[HSE06@PBE] wurtzite aluminum monophosphide [P6_3mc]: calculated widest gap near the Fermi level = 2.770 eV, calculated gap between filled and empty levels = 2.770 eV; vs experimental value: AlP (zinc blende, F-43m): band gap 2.43 eV (298 K)